{"formula": "the reaction Ru(C2H5)Cp(CO)2* → RuCp(CO)2* + C2H5* on Ru(0001) precovered with 7.5 H per nm²", "case": "1.59 nm² cell", "xc": "RPBE//rev-vdW-DF2", "activation barrier from the adsorbed reactant [eV]": 0.76, "energy of the transition state relative to the gas-phase reactant [eV]": 0.72, "energy of the transition state less that on the clean surface, both relative to the gas [eV]": 0.42}
{"formula": "reaction Mo(cyclo[CCHCHCHCH])(Cp)* → Mo(Cp)* + cyclo[CCHCHCHCH]* on Mo(111)", "xc": "rev-vdW-DF2", "remark": "this method missed its lab check", "activation barrier from the adsorbed reactant [eV]": 0.74}
{"formula": "the reaction CH2C* → CH2* + C* on Rh(211)", "xc": "r²SCAN+rVV10//rev-vdW-DF2", "remark": "the same calculation in rev-vdW-DF2 missed its lab check; the slab's lower magnetic state isn't used", "activation barrier from the adsorbed reactant [eV]": 1.30}